DFT results

r2SCAN predicts that L12 TaRh$_3$ (300 K) has a median mean free path of heat-carrying phonons of 30 nm, a median heat-carrier speed of 1.8 km/s and a κ-weighted median phonon relaxation time of 17 ps.